Zn3Be4O7 (space group Cmc21) by a fit to the RPA's screening (on r²SCAN's bands) => inverse screening length μ 1.47 Å⁻¹
Se3TeW2 (space group P-6m2) by a fit to the RPA's screening (on r²SCAN's bands) => inverse screening length μ 1.32 Å⁻¹
LiBS2 (space group I-42d) by a fit to the RPA's screening (on r²SCAN's bands) => inverse screening length μ 1.31 Å⁻¹
Ca3MgO16Te4 (space group P2) by a fit to the RPA's screening (on r²SCAN's bands) => inverse screening length μ 1.40 Å⁻¹
C4GeSi3 (space group P63mc) by a fit to the RPA's screening (on r²SCAN's bands) => inverse screening length μ 1.42 Å⁻¹
lithium copper gallium selenide (Li4CuGaSe4) (space group P21/m) by a fit to the RPA's screening (on r²SCAN's bands) => inverse screening length μ 1.19 Å⁻¹
X2-scandium monosilicate (space group C2/c) by a fit to the RPA's screening (on r²SCAN's bands) => inverse screening length μ 1.42 Å⁻¹
double perovskite Cl6Cs2LuNa by a fit to the RPA's screening (on r²SCAN's bands) => inverse screening length μ 1.28 Å⁻¹
WF4 (space group Immm) by a fit to the RPA's screening (on r²SCAN's bands) => inverse screening length μ 1.40 Å⁻¹
SiTe3Y (space group P-1) by a fit to the RPA's screening (on r²SCAN's bands) => inverse screening length μ 1.17 Å⁻¹
Mg2SSe (space group P-4m2) by a fit to the RPA's screening (on r²SCAN's bands) => inverse screening length μ 1.16 Å⁻¹
As2Ca3In2Mg3SbSi3Tl (space group P31m) by a fit to the RPA's screening (on r²SCAN's bands) => inverse screening length μ 1.16 Å⁻¹
GaAl3Te5 (space group R32) by a fit to the RPA's screening (on r²SCAN's bands) => inverse screening length μ 1.14 Å⁻¹
SiSe2 (space group I-42d) by a fit to the RPA's screening (on r²SCAN's bands) => inverse screening length μ 1.20 Å⁻¹
thallium neodymium sulfide (TlNdS2) (space group R-3m) by a fit to the RPA's screening (on r²SCAN's bands) => inverse screening length μ 1.22 Å⁻¹
phosphoryl nitride (PON) (space group I212121) by a fit to the RPA's screening (on r²SCAN's bands) => inverse screening length μ 1.38 Å⁻¹
lithium copper aluminum sulfide (Li3Cu2Al5S10) (space group I-42d) by a fit to the RPA's screening (on r²SCAN's bands) => inverse screening length μ 1.24 Å⁻¹
Bi3IO4 (space group P4/mmm) by a fit to the RPA's screening (on r²SCAN's bands) => inverse screening length μ 1.28 Å⁻¹
sodium pyrosulphate (Na2S2O7) (space group P-1) by a fit to the RPA's screening (on r²SCAN's bands) => inverse screening length μ 1.41 Å⁻¹
CdGa2GeN4 (space group I-42m) by a fit to the RPA's screening (on r²SCAN's bands) => inverse screening length μ 1.41 Å⁻¹
O3SbSr (space group P21/c) by a fit to the RPA's screening (on r²SCAN's bands) => inverse screening length μ 1.34 Å⁻¹
barium silver phosphide (BaAgP) (space group P63/mmc) by a fit to the RPA's screening (on r²SCAN's bands) => inverse screening length μ 1.25 Å⁻¹
clinopyroxene ZnSiO3 (space group C2/c) by a fit to the RPA's screening (on r²SCAN's bands) => inverse screening length μ 1.43 Å⁻¹
sodium lanthanum titanate (NaLaTi2O6) (space group R32) by a fit to the RPA's screening (on r²SCAN's bands) => inverse screening length μ 1.42 Å⁻¹
potassium metatantalate (KTaO3) (space group Pm-3m) by a fit to the RPA's screening (on r²SCAN's bands) => inverse screening length μ 1.40 Å⁻¹
lithium metagallate (LiGaO2) (space group Pnma) by a fit to the RPA's screening (on r²SCAN's bands) => inverse screening length μ 1.38 Å⁻¹
BeGeAs2 (space group I-42d) by a fit to the RPA's screening (on r²SCAN's bands) => inverse screening length μ 1.23 Å⁻¹
calcium mercury fluoride (CaHgF4) (space group P4/mmm) by a fit to the RPA's screening (on r²SCAN's bands) => inverse screening length μ 1.46 Å⁻¹
MgPdTeO6 (space group P-31c) by a fit to the RPA's screening (on r²SCAN's bands) => inverse screening length μ 1.40 Å⁻¹
orthorhombic bismuth metasilicate (space group Cmc21) by a fit to the RPA's screening (on r²SCAN's bands) => inverse screening length μ 1.34 Å⁻¹
ZnSnP2 (space group P-4m2) by a fit to the RPA's screening (on r²SCAN's bands) => inverse screening length μ 1.23 Å⁻¹
lithium strontium aluminum nitride (LiSrAl2N3) (space group P63/mmc) by a fit to the RPA's screening (on r²SCAN's bands) => inverse screening length μ 1.34 Å⁻¹